bare TiN(100) surface versus an amorphous SiO2 surface with 4.1 OH per nm², initial uptake of tricarbonyl(cycloheptatriene)molybdenum after the inhibitor butanethiol (100 Pa; a full layer wherever it stays), partial pressure of the precursor: 10 Pa; transition-state theory on r2SCAN+rVV10 (no better than guessing on published processes) (remark: this method missed its lab check on sticking probabilities; first steps on ideal surfaces, not a film's selectivity; one patch of a glass that a learned potential made; the limits are for a further step that takes 1 s or no time; the slab has a lower form; this approach missed its lab check on selectivity; uptake on SiO2 may be too low; uptake on TiN(100) may be too low); lower limit of log10(uptake rate on TiN(100) / uptake rate on SiO2) at 250 °C -47.5; lower limit of log10(uptake rate on TiN(100) / uptake rate on SiO2) at 350 °C -40.2; log10 of the TiN(100)/SiO2 uptake rate ratio, upper limit, at 250 °C -44.8; log10 of the TiN(100)/SiO2 uptake rate ratio, upper limit, at 350 °C -35.8